HISS gives a complex of a substitutional carbon dopant and a substitutional arsenic dopant in diamond-cubic germanium (net spin 0 μB at charge +1 and 1 μB at charge 0) (remark: a lower electronic state was found; the pair isn't bound at some charges; such values missed their lab check) a structural relaxation energy of the q = +1 state from the atomic positions of the q = 0 state of 0.83 eV. rev-vdW-DF2 predicts that an ordered monolayer of the amine C10H6F17N (R-NH2 → RNH2*, R = 1H,1H,2H,2H-perfluorodecyl) on clean Al(111) single-crystal surface (2.42 molecules per nm², 1 per cell) (remark: this kind of calculation missed its lab check; such changes were mostly too negative; a thicker slab binds a little more weakly) has a work function difference (coated minus uncoated) of -1.18 eV. rev-vdW-DF2 predicts that the band of the symmetric Ge-H stretch of GeH3 bonded to Si (2 modes per cell) at the reacting site after the step Ge2H6(g) → GeH3* + GeH3* (at an adatom and the nearest rest atom (bare Si and bare Si)) on clean Si(111)-(2×2) adatom surface (1.5 nm² cell) (remark: the product may have lower forms) has a mean internuclear distance r of the bonds taking part in the stretch of 1.543 Å. ωB97M-V/C-PCM//B3LYP-D4 gives the aqueous cleavage of the Ge-Ge bond of Ge(GeH3)2(OH)-GeH3 (a cluster model of germanium) by F⁻ with NH4⁺ (3 further explicit waters, etchant at 1 mol/L, its parts already together, an alternative to the lowest path found, associative path) (remark: this method missed its lab check; rough, as a constrained structure stands in for a saddle; ωB97M-V's barriers for Ge and SiGe are far above those from measured etch rates) a Gibbs energy of activation at 25 °C taken as the largest increase from the reactants or any preceding minimum of 129.5 kJ/mol. TASK predicts that V_O near an interface of Hf0.5Zr0.5O2/SiO2/Si(001) (2.6 Å into the amorphous SiO2 from interface 4, the lower (001) face of Si against SiO2, at a site bonded to 2 Si) (remark: one site in one model; includes a wider rearrangement of the stack; not converged with the cell's size; the same calculation in HSE06 missed its lab check) has an effective electron correlation energy, U_eff, of the defect in charge state +1 of -1.26 eV. r2SCAN+rVV10 gives the reaction Y-O + H2 → Y-H + H-O of one molecule with one Y-O bond in non-crystalline Y2O3 (at one 2.28 Å bond picked for a low product, with the attacked Y bonded to 6 O, and the leaving O to 4 Y at angles of 89°, 100° and 134° to the bond, in the product) (remark: a learned potential made the glass; other bonds change too; the attacked bond doesn't fully break) a Bader charge on the attacked Y atom of 2.17 e, a Bader effective charge of the departing O atom of -1.41 e, a partial charge (Bader) on the attacking H of the molecule of -0.68 e and a Bader effective charge of the H atom that undergoes transfer of 0.60 e. ωB97M-V//r2SCAN+rVV10 gives the reaction ZrH2* + 2 F* → Zr vacancy + ZrH2F2(g) at a top Zr atom (originally bonded to 6 F) on ZrF4(-111) in the β phase (1.80 nm² cell) (remark: not checked against measurements) an E_des of the etch product of 2.65 eV. PBE0-D3(BJ)//ωB97X-D3(BJ) predicts that the gas-phase ion-pair formation e⁻ + CoCp(vtms) → CoCp⁻ + SiMe3(vinyl)⁺ + e⁻ (vtms: vinyltrimethylsilane) (remark: not checked against measurements; a structure keeps a stray imaginary mode) has a thermodynamic energy threshold E_thr at 0 K of 10.13 eV. DFT (r2SCAN) predicts that a Ga atom (neighbours O at 1.89, 1.93, 2.02 and 2.06 Å; H at 1.60 Å; nearest metal In at 3.05 Å; 1.6 Å from the defect) at an O vacancy holding one H (charge +1; as H on metal; the missing O was bonded to 2 Ga; nearest metals Ga at 1.8 Å, Ga at 2.4 Å, Zn at 2.7 Å, Ga at 2.9 Å and Zn at 3.0 Å) in a-In–Ga–Zn–O with cation ratio In:Ga:Zn = 1:4:1 (remark: not checked against measurements; a learned potential made the glass; without the cell's charged background, about 0.2 eV higher per unit of positive charge; with the core hole its sign may differ) has a ΔE_B(Ga 1s, initial state) with respect to the pristine-film Ga average of 0.16 eV and an initial-state chemical shift of the Ga 1s XPS binding energy from the same atom's defect-free value of 0.29 eV. rev-vdW-DF2 predicts that the reaction MoBr4* + Al* → MoBr3* + AlBr* on Mo(110) precovered with 14.3 Al per nm² (1.12 nm² cell) (remark: this method missed its lab check on clean surfaces' barriers; the clean surface was searched harder than the layer) has a difference in gas-referenced transition-state energy between the covered and clean surfaces (covered − clean) of 3.14 eV. RPBE at r2SCAN's lattice predicts that a complex of an antimony-site vacancy and silicon replacing antimony in cubic gallium(III) antimonide (charge 0, C1 symmetry, local vibrational mode: the highest of 3) has a harmonic frequency calculated in the 64-atom host supercell with one k-point of 375 cm⁻¹. binary-encounter-Bethe (BEB) theory on G0W0 levels//ωB97X-D3(BJ) gives gaseous InH3(OH2) (name: aquatrihydridoindium) (remark: not checked against measurements) an electron energy at the peak of the ionisation cross section of 76 eV. HSE06 on r2SCAN geometries predicts that an O atom (bonded to 2 In and 2 Ga; to 1 In and 2 Ga without the defect; 3.24 Å from the defect) at an O vacancy (charge 0; the missing O was bonded to 2 In and 1 Ga; nearest metals Ga at 1.6 Å, In at 1.7 Å, In at 2.7 Å, In at 2.9 Å and Ga at 3.4 Å) in amorphous oxide of In and Ga in the atomic ratio 1:2 (remark: such values missed their lab check; a learned potential made the glass; the sign means little, as η is near 1) has a ¹⁷O quadrupole coupling constant (C_Q) of -3.12 MHz. hybrid DFT (HSE06) predicts that a complex of scandium replacing silicon and chlorine replacing carbon in 4H-carborundum (P6_3mc, no. 186) (4H polytype, charge -1, spin 1/2, on the hexagonal site of C and the quasi-cubic site of Si, about C1 symmetry, nucleus: Sc with 3 C at 2.06 to 2.14 Å and 1 Cl at 2.33 Å, part of the defect, 3.7 Å from the atom with the most spin) (remark: transition-metal guests' couplings missed their lab check) has a smallest-magnitude principal value of the ⁴⁵Sc hyperfine tensor of 0.76 MHz, a scandium-45 principal hyperfine parameter of second-largest magnitude of -0.76 MHz, a largest-magnitude principal ⁴⁵Sc HFCC of -1.46 MHz and a core contribution to the ⁴⁵Sc Fermi contact term of -0.82 MHz. PBEsol ΔSCF on r2SCAN+rVV10 geometries predicts that a surface Ta atom (bonded to 10 Ta, and to B and Cl of the adsorbate; 0.1 Å above the adsorbate-free surface's top heavy atom; one of 2 alike) beside the adsorbed product of the step BCl3 → BCl2* + Cl* on uncovered (110) face of tantalum (coverage 0.81 per nm²) (remark: its lab check passed, but had no case like this; the product may have lower forms) has a Ta 4f7/2 binding energy (referenced to the Fermi level, calibrated to one measured line) of 22.10 eV and a tantalum 4f7/2 core-electron binding energy shift (ΔCEBE) from the same level in the substrate of 0.53 eV. one-shot HSE06 on r2SCAN+rVV10 orbitals and geometries gives an isolated slab with 6 metal-atom layers built from bulk P42/nmc Hf0.5Zr0.5O2 in the (101) orientation (indexed on a 3.6 × 3.6 × 5.2 Å cell, Hf and Zr in alternate planes, with 2 H2O taken up on each face, doped with 2 La for Hf and 1 O vacancy per 45 Å² cell, dopants in the second cation layer at the face with the higher vacuum level before doping) (remark: the same calculation in r2SCAN+rVV10 missed its lab check; the doped film is only metastable with the dopants in the middle) a relative energy of La at this site vs. the film center (negative if more stable here) of -0.102 eV per La. rev-vdW-DF2 gives adsorbed layer of B atoms on Ir(100) (1.19 nm² cell) (remark: the surface itself rearranges; may be far too high, as forms that rebuild the surface were set aside) an integral formation energy per adsorbate at 19.3 nm⁻², BH3(g)/H2(g) references of -1.69 eV. rev-vdW-DF2 predicts that the reaction Rh(EtCp)(cod)* → Rh(cod)* + (EtCp)* on Rh(211) precovered with 11.2 H per nm² (1.78 nm² cell, cod: 1,5-cyclooctadiene) (remark: this method missed its lab check on clean surfaces' barriers; the clean surface was searched harder than the layer; it binds differently on the clean surface) has a difference in gas-referenced transition-state energy between the covered and clean surfaces (covered − clean) of 0.71 eV. HSE06 band edges on the r2SCAN+rVV10 line-up gives a zero-bias MIM junction of FE Hf0.5Zr0.5O2(001) (Pca2_1) with Mo(110) on both sides (8 cation planes thick, ordered alloy, bcc Mo strained to fit the film, abrupt single-domain model, polarization counted from cubic fluorite, with Hf in place of all the outermost cations at its top interface, polarized away from the top interface) (remark: this method missed its lab check) an electron Schottky barrier height with polarization pointing away from the interface of 1.97 eV, a Φ_n (P pointing toward the interface) of 2.04 eV, a p-type SBH (polarization away from the interface) of 3.79 eV and an E_F − E_V at the interface that the polarisation points towards of 3.72 eV. ωB97M-V/C-PCM//B3LYP-D4 predicts that the aqueous cleavage of the Si-O bond of Si(CH3)(OH)2-OSiH3 (a cluster model of a low-k organosilicate) by acid hydrolysis with H3O⁺ (4 further explicit waters, etchant at 1 mol/L, associative path) (remark: this method missed its lab check; the change with temperature is unreliable; probably too high, as the hydronium must stay beside the bond) has a log₁₀(k_TST/s⁻¹) per bond (80 °C, [etchant] = 1 M) of -1.1 and a log₁₀(k_TST/s⁻¹) per bond (160 °C, [etchant] = 1 M) of -0.4. optB86b-vdW on r2SCAN geometries predicts that silver replacing iridium in IrSi (iridium monosilicide) (Pnma, no. 62) (rich limits set by the pure elements or spontaneous vacancies, ignoring other compounds) (remark: not checked against measurements) has a solution energy of Ag under Ir-rich conditions, relative to bulk Ag of 1.31 eV and a solution energy of Ag under Si-rich conditions, relative to bulk Ag of 0.01 eV. optB86b-vdW on r2SCAN geometries predicts that Os impurity in NbN (niobium(III) nitride) (P-6m2, no. 187) (rich limits set by the pure elements or spontaneous vacancies, ignoring other compounds) (remark: the same calculation in r2SCAN missed its lab check; may not be converged with the cell's size; this route is in doubt) has a Q (V_N mechanism, equilibrium, Nb-rich, from the most stable site) of 6.97 eV and an activation energy for N-vacancy-mediated diffusion at equilibrium under N-rich conditions, referenced to the most stable site of 14.98 eV. HSE06 ΔSCF on r2SCAN+rVV10 geometries gives a Si atom (bonded to 3 C and N; Si-C 1.85 to 1.89 Å, Si-N 1.89 Å) of intact adsorbed SiMe3(NHSiMe3) on bare β-Si3N4(0001) (coverage 0.67 per nm²) (remark: not checked against measurements; the surface is metastable, as it has a lower form; at best metastable, as a reacted form is lower) a Si 2p3/2 XPS binding-energy shift relative to Si bonded to N and 3 C in SiMe3(NHSiMe3) vapour of 1.40 eV. binary-encounter-Bethe (BEB) theory on G0W0 levels//ωB97X-D3(BJ) gives gaseous Ru(C2H4)(CO) (name: carbonyl(ethylene)ruthenium) (remark: not checked against measurements; a ground state's spin is unsure) a 8 eV total electron ionisation (EI) cross-section of 0.211 Å², a 10 eV total electron ionisation (EI) cross-section of 1.17 Å², a 12 eV total electron ionisation (EI) cross-section of 2.48 Å², a 15 eV total electron ionisation (EI) cross-section of 4.48 Å², a 20 eV total electron ionisation (EI) cross-section of 8.01 Å² and a 30 eV total electron ionisation (EI) cross-section of 12.7 Å².